First-principles data

With DFT-r2SCAN, we obtain for gold at the cadmium position in Cd1 Pb1 Te2 (space group R3m, #160) (1 out of 7) (remark: doubtful: it includes the strain energy of another functional's geometry) a substitution energy of 1.17 eV.
Calculations on zirconium at the aluminum position (6-fold site) in Al1 In1 O3 (space group P1, #1) (1 out of 6) with DFT-PBE yield a substitution energy of -1.06 eV.
Calculations on silicon at the gallium position (site 3 of 5) in Al1 As6 Ga5 (space group P3m1, #156) (1 out of 20) with DFT-PBEsol yield a substitution energy of 1.09 eV.
With DFT-PBEsol, we obtain for gallium at the silicon position in hexagonal yttrium disilicide (1 out of 16) a substitution energy of -0.16 eV.
Calculations on antimony at the magnesium position in Mg1 O3 Zn2 (space group P-3m1, #164) (biaxially strained by +3% in the (0001) plane ({111} in cubic notation), substituted fraction 1/4) with DFT-PBEsol yield a substitution energy of 6.41 eV.
With DFT-r2SCAN, we obtain for antimony at the selenium position (site 2 of 4) in Se4 Te5 (space group P1, #1) (1 out of 16) (remark: doubtful: it includes the strain energy of another functional's geometry) a substitution energy of 0.33 eV.
With DFT-PBE, we obtain for carbon at the nitrogen position in Cu2 F1 N1 (space group P-4m2, #115) (1 out of 8) (remark: doubtful: it includes the strain energy of another functional's geometry) a substitution energy of 1.39 eV.
With DFT-r2SCAN, we obtain for Sn substituting for As (next to 4 Al) in InGaAl4As6 (space group P2) (1 in 12) a substitution energy of 2.50 eV.
Calculations on tungsten at the hafnium position in cubic Laves phase HfZn2 (1 out of 8) with DFT-PBEsol yield a substitution energy of 0.93 eV.
With AM05, we obtain for Zn substituting for Pt in C15 CaPt2 (space group Fd-3m) (1 in 16) (remark: doubtful: it includes the strain energy of another functional's geometry) a substitution energy of 0.14 eV.
With DFT-PBE, we obtain for arsenic at the nitrogen position (site 1 of 6) in Ga5 In1 N6 (space group P3m1, #156) (1 out of 18) a substitution energy of 2.14 eV.
With RPBE, we obtain for silicon at the boron position in B2 Ge1 O6 Pb1 (space group R-3, #148) (1 out of 8) (remark: doubtful: it includes the strain energy of another functional's geometry) a substitution energy of 1.34 eV.
Calculations on gallium at the rhenium position in Hg1 O3 Re1 (space group Pm-3m, #221) (1 out of 8) with r2SCAN+D3(BJ)+SOC (remark: doubtful: it includes the strain energy of another functional's geometry) yield a substitution energy of -1.17 eV.
With DFT-r2SCAN, we obtain for boron at the carbon position in C1 Mo2 N2 Nb1 (space group P3m1, #156) (1 out of 4) a substitution energy of 0.14 eV.
With DFT-PBE, we obtain for arsenic at the germanium position in Ge1 Si5 (space group P-3m1, #164) (1 out of 8) a substitution energy of 0.45 eV.
With PET-MAD-S 1.6 (machine-learned potential), we obtain for arsenic at the selenium position (next to 3 Mo) in Mo2 S4 Se2 W1 (space group P3m1, #156) (1 out of 8) (remark: doubtful: it includes the strain energy of another functional's geometry) a substitution energy of 0.96 eV.
Calculations on iodine at the selenium position (site 1 of 4) in Mo3 Nb1 S4 Se4 (space group P3m1, #156) (1 out of 12) with PET-OMAD-S (machine-learned potential) (remark: doubtful: it includes the strain energy of another functional's geometry) yield a substitution energy of 1.14 eV.
Calculations on lutetium at the scandium position in O4 Sb1 Sc1 (space group I-4, #82) (1 out of 8) with r2SCAN+D3(BJ)-ATM yield a substitution energy of 0.03 eV.
Calculations on aluminum at the zinc position (site 4 of 5) in S4 Se1 Zn5 (space group Cm, #8) (1 out of 15) with PET-OMat-S (machine-learned potential) yield a substitution energy of 0.13 eV.
With DFT-r2SCAN, we obtain for In substituting for Pb (site 1 of 5) in Pb5S3SeTe (space group R3m) (1 in 20) (remark: doubtful: it includes the strain energy of another functional's geometry) a substitution energy of 0.76 eV.
Calculations on antimony at the tellurium position (4-fold site) in a sheet of LaTe3 (lanthanum tritelluride) (1 out of 24) with DFT (LDA) (remark: doubtful: it includes the strain energy of another functional's geometry) yield a substitution energy of 0.17 eV.
Calculations on zinc at the gallium position (site 1 of 4) in Ga4 S1 Se3 (space group P3m1, #156) (1 out of 16) with DFT (LDA) (remark: doubtful: it includes the strain energy of another functional's geometry) yield a substitution energy of 0.71 eV.
With DFT-PBE, we obtain for Sb substituting for Si (site 2 of 2) in TaTi3Si4 (space group Pmmm) (1 in 16) (remark: doubtful: it includes the strain energy of another functional's geometry) a substitution energy of 1.19 eV.
With vdW-DF, we obtain for antimony at the selenium position in Hf1 Se1 Te1 (space group P3m1, #156) (1 out of 9) (remark: doubtful: it includes the strain energy of another functional's geometry) a substitution energy of 2.44 eV.
With DFT-PBEsol, we obtain for indium at the gallium position in Al3 Ga2 (space group C2/m, #12) (1 out of 12) (remark: doubtful: it includes the strain energy of another functional's geometry) a substitution energy of 0.47 eV.
With r2SCAN+rVV10, we obtain for bismuth at the tellurium position in Ga1 Se1 Te1 Tl1 (space group R3m, #160) (1 out of 7) (remark: doubtful: it includes the strain energy of another functional's geometry) a substitution energy of 1.08 eV.
Calculations on Hf substituting for Nb in TaNbAsP (space group Pc) (1 in 8) with DFT-PBEsol (remark: doubtful: it includes the strain energy of another functional's geometry) yield a substitution energy of -0.21 eV.
With MACE-MPA-0 (machine-learned potential), we obtain for gallium at the aluminum position (next to 2 Ag, 6 Al and 4 Ta) in Ag1 Al5 Ta2 (space group P4/mmm, #123) (1 out of 20) a substitution energy of 0.18 eV.
Calculations on magnesium at the antimony position in Ge1 Sb1 Sc1 Te4 (space group R3m, #160) (1 out of 4) with rVV10 yield a substitution energy of -1.56 eV.
Calculations on germanium at the indium position in InSb (indium antimonide) (space group P3m1, #156) (1 out of 18) with DFT-PBEsol (remark: doubtful) yield a substitution energy of 0.77 eV.
With PET-OMat-S (machine-learned potential), we obtain for Ag substituting for Cd in H2CdO2 (space group P-3m1) (under +1% of biaxial strain in the (0001) plane (on the ordered crystal's own axes), 1 in 6) (remark: doubtful: it includes the strain energy of another functional's geometry) a substitution energy of 2.72 eV.
With DFT (LDA), we obtain for bismuth at the selenium position in S5 Se1 Sn3 (space group P3m1, #156) (1 out of 4) (remark: doubtful: it includes the strain energy of another functional's geometry) a substitution energy of 1.29 eV.